La5YBi6 in C2/m by HSE => computed Eg (with SOC) 0.00 eV
YMg14Cu in Amm2 by r²SCAN => shortest Mg–Cu bond length 2.79 Å, shortest Mg–Mg bond length 2.95 Å, shortest Y–Cu bond length 3.13 Å
TaMn2Pd9 in P4/mmm by r²SCAN => bulk elastic modulus 176 GPa
Gd4Hf3O12 in P-1 by r²SCAN => largest spin magnetic moment in an atom-centered sphere 6.84 μB
MnIrZn4 in Cmcm by r²SCAN => avg. Bader charge (Mn) 0.69 e, avg. Bader charge (Ir) -1.19 e, avg. Bader charge (Zn) 0.13 e
beta-K2AgF4 by r²SCAN => electron effective mass for density of states calculations 10 mₑ, effective density of states in the conduction band at room temperature 8.2e+20 cm^-3, energy difference from the first conduction band to the next with the same spin 0.00 eV, opposite-spin CB edge relative to the overall CB minimum 3.10 eV, hole mass 25 mₑ, density-of-states mass md* for holes 15 mₑ
LaMg5Sn2 in Immm by r²SCAN => energy width ΔE of the hyperbolic window 0.00 eV, mean ε2 over 800–2500 nm (interband only, no Drude term) 39
Li2UV2Se6 in C2/m by r²SCAN => atomic volume 21.8 A^3/atom
ZrSnSe3 in C2/m by r²SCAN+rVV10 => electron effective mass me* along the b direction 0.36 mₑ, electron effective mass m* parallel to the reciprocal axis a* 0.58 mₑ, electron effective mass along the c axis 1.3 mₑ
Ba2Ag3In5 in P-4m2 by r²SCAN => Im ε_inter at ħω = 0.5 eV 50, Im ε_inter at ħω = 0.75 eV 35, Im ε_inter at ħω = 1 eV 31, Im ε_inter at ħω = 1.25 eV 28, Im ε_inter at ħω = 1.5 eV 31, Im ε_inter at ħω = 2 eV 17
Li2B24C in P-4n2 by r²SCAN => atomic volume 7.2 A^3/atom
Zr2AlSi2 in C2/c by r²SCAN => atomic volume 17.0 A^3/atom
In8GaBi2 in Immm by r²SCAN => atomic volume 27.7 A^3/atom
Rb2CrBrCl3 in Aea2 by r²SCAN+U+rVV10 => me*[100] 1.4 mₑ, electron effective mass me* along the b direction 1.9 mₑ, electron effective mass along the c axis 5.7 mₑ
ZrCoRuAl in F-43m by HSE => magnitude of the largest Co magnetic moment within atomic spheres 1.43 μB
Sr(BrO3)2 in Cc by r²SCAN => electron band mass 4.90 mₑ
Ba3LuSb3 in C2/c by r²SCAN+rVV10 => E_f -1.29 eV per atom
Ce6AmO12 in R-3 by r²SCAN+U => Ce local moment 0.55 μB, Am local moment 5.13 μB
Sr2CuF8 in C2/m by r²SCAN => 3d-projected electron count per Cu site in the occupied bands 8.7, mean energy of the filled copper 3d states measured from the Fermi level -3.34 eV, 2p-projected electron count per F site in the occupied bands 5.6, mean energy of the filled fluorine 2p states measured from the Fermi level -2.12 eV
Ti3V2Mo3 in Immm by r²SCAN => position of the reflectivity dip 390 nm, reflectance at the local minimum of the reflection spectrum 50 %
Zr2ZnAl3 in R-3m by r²SCAN => density of states at the Fermi level 0.42 per eV per atom
La2InSbO7 in Imma by HSE => computed energy gap 3.83 eV
Pd2CuBi in P4/mmm by r²SCAN => CIELAB lightness L* 83, a* 0.00, color parameter b* 4, C* value in CIELAB color space 4
YMnSi2 in P2_1/m by r²SCAN => product of resistivity and electron mean free path along the least favourable axis 35.2 ×10⁻¹⁶ Ω m²
Te in Pm-3m by r²SCAN+rVV10 => Im ε_inter at ħω = 0.5 eV 66, Im ε_inter at ħω = 0.75 eV 16, Im ε_inter at ħω = 1 eV 5.9, Im ε_inter at ħω = 1.25 eV 2.9, Im ε_inter at ħω = 1.5 eV 1.6, Im ε_inter at ħω = 2 eV 0.68
Co3Al2Si in P4/mmm by r²SCAN => product of resistivity and electron mean free path along the least favourable axis 17.0 ×10⁻¹⁶ Ω m², degree of spin polarization of the current 40 %
Ba3AlF9 in Pnma by r²SCAN+SOC => spin-splitting energy ΔE (VB) 0.00 meV, linear-in-k valence-band spin-splitting parameter 0.00 eV Å, conduction-band spin splitting 0.00 meV, SOC-induced spin-splitting parameter α (conduction band) 0.00 eV Å
Y5Zn in P4/mmm by r²SCAN (remark: metallic, and in good metals electrons carry most of the heat) => Wiedemann–Franz electronic thermal conductivity at room temperature 7.3 W/(m K), B/G 1.62, longitudinal sound velocity 4.15 km/s, shear sound velocity 2.42 km/s, mean sound velocity vm 2.68 km/s, characteristic Debye temperature Θ 257 K, minimum phonon thermal conductivity 0.52 W/(m K)
IrZn2 in Cmcm by r²SCAN => avg. Bader charge (Ir) -0.91 e, avg. Bader charge (Zn) 0.46 e
Hf3Zr2As2 in C2/m by r²SCAN => Im ε_inter at ħω = 0.5 eV 61, Im ε_inter at ħω = 0.75 eV 46, Im ε_inter at ħω = 1 eV 36, Im ε_inter at ħω = 1.25 eV 29, Im ε_inter at ħω = 1.5 eV 26, Im ε_inter at ħω = 2 eV 20
Zn3GaAl12 in P4/mmm by r²SCAN => product of resistivity and electron mean free path along the least favourable axis 6.80 ×10⁻¹⁶ Ω m²
KCo4(PO4)3 in Pnnm by r²SCAN+U => computed minimum direct energy gap 3.47 eV